Calculated properties

With rev-vdW-DF2, we obtain for the band of the bend of OH bonded to Si (mixed with the bend of CH bonded to two C and Ru; the 2nd highest in wavenumber of 3 such; one mode per cell) at the reacting site before the step O-Ru(C5H5)(CO)2* + H2O → O-Ru(OH)(CO)2* + CpH (earlier: RuCpEt(CO)2 binds at O-H and loses Et as C2H6) on α-cristobalite SiO2(101) with 4.9 single silanols per nm² (1.6 nm² cell) (remark: such values missed their lab check in r2SCAN+rVV10) a harmonic wavenumber of 1010 cm^-1.